{"formula": "TaMoN2", "sg": "P-3m1", "case": "(10-10) surface, 7.5 Å film", "xc": "GGA-PBE", "mean NN distance [angstrom]": 2.138, "film thickness (nucleus to nucleus) [angstrom]": 6.282, "min. internuclear distance [angstrom]": 2.100}
{"formula": "magnesium oxide(110) surface", "sg": "No. 225", "case": "6.0 Å thick film", "xc": "GGA-PBE", "mean NN distance [angstrom]": 2.009, "film thickness (nucleus to nucleus) [angstrom]": 4.416, "min. internuclear distance [angstrom]": 2.002}
{"formula": "WNb(001) surface", "sg": "No. 11", "case": "5.3 Å thick film", "xc": "GGA-PBE", "mean NN distance [angstrom]": 2.554, "film thickness (nucleus to nucleus) [angstrom]": 3.671, "min. internuclear distance [angstrom]": 2.554}
{"formula": "trigonal tellurium(0001) surface", "case": "7.9 Å thick film", "xc": "GGA-PBEsol", "mean NN distance [angstrom]": 2.947, "film thickness (nucleus to nucleus) [angstrom]": 5.571, "min. internuclear distance [angstrom]": 2.947}
{"formula": "hcp rhodium(0001) surface", "case": "17.5 Å thick film", "xc": "GGA-PBE", "mean NN distance [angstrom]": 2.690, "film thickness (nucleus to nucleus) [angstrom]": 15.32, "min. internuclear distance [angstrom]": 2.679}
{"formula": "rutile hafnium oxide(100) surface", "case": "4.9 Å thick film", "xc": "GGA-PBE", "mean NN distance [angstrom]": 1.964, "film thickness (nucleus to nucleus) [angstrom]": 4.316, "min. internuclear distance [angstrom]": 1.957}
{"formula": "Ag2Cu", "case": "(0001) film, about 13 Å thick ({111} on the underlying cubic axes), with Cd for the outermost Ag", "xc": "GGA-PBEsol", "mean NN distance [angstrom]": 2.706, "vertical distance between the top and bottom atoms [angstrom]": 11.19, "distance from a substituted site to the nearest host atom in the film [angstrom]": 2.804}
{"formula": "Ag2ReCl6", "sg": "No. 148", "case": "free-standing 2D crystal, 2 layers thick", "xc": "rev-vdW-DF2", "mean NN distance [angstrom]": 2.414, "vertical distance between the top and bottom atoms [angstrom]": 8.363, "mean interlayer distance [angstrom]": 5.470}
{"formula": "B20 CoSi", "sg": "P213", "case": "(001) surface, 8.9 Å film", "xc": "GGA-PBE", "mean NN distance [angstrom]": 2.315, "film thickness (nucleus to nucleus) [angstrom]": 7.373, "min. internuclear distance [angstrom]": 2.292}
{"formula": "ZrTiC2", "sg": "Pmmn", "case": "(010) surface, 6.8 Å film", "xc": "GGA-PBE", "mean NN distance [angstrom]": 2.199, "film thickness (nucleus to nucleus) [angstrom]": 4.581, "min. internuclear distance [angstrom]": 2.104}
{"formula": "WSiC2(11-20) surface", "sg": "No. 156", "case": "4.6 Å thick film", "xc": "GGA-PBEsol", "mean NN distance [angstrom]": 1.865, "film thickness (nucleus to nucleus) [angstrom]": 3.249, "min. internuclear distance [angstrom]": 1.814}
{"formula": "CoPt2Cu", "sg": "Pmmm", "case": "(110) surface, 4.3 Å film", "xc": "GGA-PBEsol", "mean NN distance [angstrom]": 2.533, "film thickness (nucleus to nucleus) [angstrom]": 2.196, "min. internuclear distance [angstrom]": 2.486}
{"formula": "B2 CoHf(110) surface", "sg": "No. 221", "case": "6.6 Å thick film", "xc": "GGA-PBEsol", "remark": "not the ground state", "mean NN distance [angstrom]": 2.617, "film thickness (nucleus to nucleus) [angstrom]": 4.457, "min. internuclear distance [angstrom]": 2.520}
{"formula": "Cu2Sb-type manganese aluminum germanide(100) surface", "sg": "No. 129", "case": "7.7 Å thick film", "xc": "GGA-PBEsol", "mean NN distance [angstrom]": 2.478, "film thickness (nucleus to nucleus) [angstrom]": 6.095, "min. internuclear distance [angstrom]": 2.440}
{"formula": "Ti4O5(100) surface", "sg": "No. 87", "case": "6.6 Å thick film", "xc": "GGA-PBE", "mean NN distance [angstrom]": 1.982, "film thickness (nucleus to nucleus) [angstrom]": 5.919, "min. internuclear distance [angstrom]": 1.902}
{"formula": "Ag2Se", "sg": "Cmcm", "case": "(100) surface, 4.5 Å film", "xc": "DFT-LDA", "mean NN distance [angstrom]": 2.454, "film thickness (nucleus to nucleus) [angstrom]": 3.679, "min. internuclear distance [angstrom]": 2.437}
{"formula": "PtRb3O2(100) surface", "sg": "No. 136", "case": "9.7 Å thick film", "xc": "GGA-PBE", "mean NN distance [angstrom]": 2.317, "film thickness (nucleus to nucleus) [angstrom]": 8.065, "min. internuclear distance [angstrom]": 1.900}
{"formula": "zinc-blende InP", "sg": "F-43m", "case": "(110) surface, 16.6 Å film", "xc": "GGA-PBEsol", "mean NN distance [angstrom]": 2.528, "film thickness (nucleus to nucleus) [angstrom]": 15.02, "min. internuclear distance [angstrom]": 2.508}
{"formula": "TiZrC(11-20) surface", "sg": "No. 160", "case": "8.0 Å thick film", "xc": "GGA-PBEsol", "mean NN distance [angstrom]": 2.102, "film thickness (nucleus to nucleus) [angstrom]": 6.566, "min. internuclear distance [angstrom]": 1.996}
{"formula": "BaLa2HfO6", "case": "(001) film, about 9 Å thick (on the ordered crystal's own axes), with Y for the outermost La", "xc": "GGA-PBEsol", "mean NN distance [angstrom]": 2.157, "vertical distance between the top and bottom atoms [angstrom]": 7.695, "distance from a substituted site to the nearest host atom in the film [angstrom]": 2.101}
{"formula": "rhodium aluminide", "case": "(110)-oriented film, thickness ≈ 8 Å, Ti substituted for the outermost Al", "xc": "GGA-PBE", "mean NN distance [angstrom]": 2.575, "vertical distance between the top and bottom atoms [angstrom]": 6.628, "distance from a substituted site to the nearest host atom in the film [angstrom]": 2.614}
{"formula": "AlInCu2O4(11-20) surface", "sg": "No. 164", "case": "4.7 Å thick film", "xc": "GGA-PBE", "mean NN distance [angstrom]": 1.872, "film thickness (nucleus to nucleus) [angstrom]": 3.382, "min. internuclear distance [angstrom]": 1.788}
{"formula": "211 MAX phase AlNb2C(10-10) surface", "case": "13.5 Å thick film", "xc": "GGA-PBE", "mean NN distance [angstrom]": 2.324, "film thickness (nucleus to nucleus) [angstrom]": 12.16, "min. internuclear distance [angstrom]": 2.117}
{"formula": "Mo2W(11-20) surface", "sg": "No. 164", "case": "11.2 Å thick film", "xc": "GGA-PBE", "mean NN distance [angstrom]": 2.678, "film thickness (nucleus to nucleus) [angstrom]": 8.798, "min. internuclear distance [angstrom]": 2.657}
{"formula": "2H epsilon-gallium selenide", "case": "free-standing 2D crystal, 1L", "xc": "PBE+D3(BJ)", "mean NN distance [angstrom]": 2.463, "vertical distance between the top and bottom atoms [angstrom]": 4.816, "unit-cell parameter a [angstrom]": 3.771}
{"formula": "TaHfTe4", "sg": "No. 10", "case": "free-standing 2D crystal, 3 layers thick", "xc": "rev-vdW-DF2", "mean NN distance [angstrom]": 2.826, "vertical distance between the top and bottom atoms [angstrom]": 17.12, "mean interlayer distance [angstrom]": 6.739}
{"formula": "TaVO4(010) surface", "sg": "No. 65", "case": "6.7 Å thick film", "xc": "GGA-PBE", "mean NN distance [angstrom]": 1.950, "film thickness (nucleus to nucleus) [angstrom]": 6.153, "min. internuclear distance [angstrom]": 1.907}
{"formula": "PdSeS(001) surface", "sg": "No. 14", "case": "5.8 Å thick film", "xc": "GGA-PBEsol", "mean NN distance [angstrom]": 2.268, "film thickness (nucleus to nucleus) [angstrom]": 4.790, "min. internuclear distance [angstrom]": 2.116}
{"formula": "alpha-GeTe", "sg": "R3m", "case": "(11-20) surface, 10.4 Å film", "xc": "GGA-PBEsol", "mean NN distance [angstrom]": 2.720, "film thickness (nucleus to nucleus) [angstrom]": 8.231, "min. internuclear distance [angstrom]": 2.632}
{"formula": "Sb2S3", "sg": "C2/m", "case": "sheet, 1 layer", "xc": "PBE+D3(BJ)", "mean NN distance [angstrom]": 2.503, "vertical distance between the top and bottom atoms [angstrom]": 6.652, "unit-cell parameter a [angstrom]": 3.785, "lattice parameter b [angstrom]": 13.95}
{"formula": "Zn3Hg2MgO6(100) surface", "sg": "No. 5", "case": "10.1 Å thick film", "xc": "GGA-PBEsol", "mean NN distance [angstrom]": 1.958, "film thickness (nucleus to nucleus) [angstrom]": 8.537, "min. internuclear distance [angstrom]": 1.865}
{"formula": "AlB2N3", "sg": "I-4m2", "case": "(100) surface, 5.4 Å film", "xc": "GGA-PBEsol", "mean NN distance [angstrom]": 1.502, "film thickness (nucleus to nucleus) [angstrom]": 6.742, "min. internuclear distance [angstrom]": 1.413}